Computed values

Q: What does PBE0-D3(BJ)/SMD//B3LYP-D4 give for Si-N bond breaking in silicon nitride (modeled by the cluster Si(NH₂)(OH)₂-N(SiH₃)₂) by an aqueous etchant of HF plus H₃PO₄ (with 3 extra water molecules treated explicitly, 1 mol L⁻¹ preassembled etchant, via an associative pathway) (remark: this method missed its lab check)?
A: The free energy of the pre-reaction complex with respect to the isolated reactants at 25 °C is -23.8 kJ mol⁻¹, the Gibbs free energy difference ΔG at 25 °C of transition state 1 (Si-F formation accompanied by H transfer) with respect to the sum of the isolated reactants is -0.7 kJ mol⁻¹, the free energy of intermediate 1 (adduct) at 25 °C with respect to the separated reactants is -30.2 kJ mol⁻¹, the ΔG of TS2 vs. separated reactants (H transfer, 25 °C) is -20.2 kJ mol⁻¹, the ΔG(IM2) relative to isolated reactants (adduct, T = 25 °C) is -22.7 kJ mol⁻¹ and the relative Gibbs energy of TS3 (Si-N scission, 25 °C, separated reactants = 0) is -5.7 kJ mol⁻¹.